[r2SCAN+rVV10] LaScAl2O6 (I-42m): average electron effective mass = 1.31 m₀
[PBE+D3(BJ)] ordered AlTe0.5Se0.5 (R3m): average electron effective mass = 0.36 m₀
[DFT (r2SCAN)] Zn2As2O7 (C2/m), +1% uniaxial strain along [010]: average electron effective mass = 0.30 m₀
[DFT (PBEsol)] LaLuAl2O6 (I-42m), +2.4% uniaxial strain along [001]: average electron effective mass = 0.71 m₀
[rev-vdW-DF2] GeZnO2 (P4mm): average electron effective mass = 0.88 m₀
[DFT (r2SCAN)] cubic K2PtBr6 (Fm-3m), +3.6% shear strain between [110] and [001]: average electron effective mass = 0.47 m₀
[DFT (r2SCAN)] MgAl2TiO6 (P4/mmm) (remark: doubtful): average electron effective mass = 1.01 m₀
[DFT (PBE)] ordered W0.5Mo0.5S2, isolated sheet, -1% biaxial strain in its plane: average electron effective mass = 0.45 m₀
[DFT (PBE)] LaYCu2O4 (C2/m): average electron effective mass = 0.76 m₀
[AM05] ZrGeO4 (Pmn21): average electron effective mass = 0.38 m₀
[DFT (PBEsol)] Sc2BiO4Br (P4/mmm): average electron effective mass = 0.85 m₀
[DFT-LDA] MgGe2ZrO5 (P3m1), +1.5% biaxial strain in the (0001) plane, other dimensions held (remark: doubtful): average electron effective mass = 0.85 m₀
[DFT (PBE)] LaYAl2O6 (I-42m), -1% biaxial strain in the (001) plane: average electron effective mass = 0.66 m₀
[rev-vdW-DF2] InS (C2/m), +0.5% biaxial strain in the (001) plane: average electron effective mass = 0.26 m₀; vs measured: unstrained InS (orthorhombic, Pnnm): electron mass = 0.4 m_e
[DFT (PBE)] TiSiO4 (P21) (remark: doubtful): average electron effective mass = 2.84 m₀
[DFT (PBE)] ordered Ge1.5Sn1.5N4 (Pm): average electron effective mass = 0.14 m₀
[DFT (PBEsol)] ScGe2SbS5, isolated sheet: average electron effective mass = 2.90 m₀
[DFT (r2SCAN)] SnGeSi2O8 (Pm), +2.4% uniaxial strain along [001]: average electron effective mass = 0.36 m₀
[LAK] AlSb (Pa-3): average electron effective mass = 0.05 m₀; vs measured: AlSb (zincblende, F-43m): electron mass = 0.39 m_e
[WC] YGaN2 (R-3m): average electron effective mass = 0.41 m₀
[PBE+D3(BJ)] Li2AgAl3O6 (C2/m): average electron effective mass = 0.45 m₀
[DFT (r2SCAN)] GaAl2B3N6 (P3m1), +4.5% shear strain between [11-20] and [1-100] (remark: doubtful): average electron effective mass = 0.68 m₀
[GLLB-SC] ordered HfS0.5Se1.5 (P3m1), +2.4% uniaxial strain along [11-20]: average electron effective mass = 0.50 m₀
[LAK] Ga7P5As2 (R3m): average electron effective mass = 0.22 m₀